Formula & Space group & System & Method & Remark & Result \\
\hline
TiTaO4 & #109 & - & r²SCAN & - & total magnetic moment per atom 0.17 μ_B/atom \\
VMoN2 & #164 & - & HSE & - & volume per atom 9.1 Å3/atom \\
Pb3ZnSTe3 & R3m & on the lattice of Pb3CdSTe3 & r2SCAN0 & doubtful: a control may not isolate what it is meant to, or may not be quite as described & calculated Eg^dir 1.745 eV \\
CaZnOS & P3m1 & - & r2SCAN+D3(BJ)-ATM & - & volume per atom 17.0 Å3/atom \\
bismuth oxysulfide (Bi2O2S) & #58 & under 12 GPa pressure & r²SCAN & - & static dielectric constant 71.2 \\
La2Co2O3S2 & #139 & - & PET-OMat-S (machine-learned potential) & not the ground state & stiffness matrix element C44 34.84 GPa; Poisson's ratio (Voigt–Reuss–Hill average) 0.276; polycrystalline longitudinal elastic wave velocity vl 4.907 km s⁻¹; transverse acoustic velocity vT in polycrystalline form 2.729 km s⁻¹; ΘD (elastic) 356.7 K \\
VCuZn6 & #123 & - & HSE & - & DOS within ~0.2 eV of EF 0.304 states/eV per atom; shear modulus (VRH average) 54.34 GPa; polycrystalline Young's modulus (Hill) 139.0 GPa; stiffness matrix element C11 190.5 GPa; stiffness matrix element C12 38.94 GPa; stiffness matrix element C13 86.79 GPa \\
MgBe3P2N6 & P1 & - & r²SCAN & - & incompressibility 211 GPa \\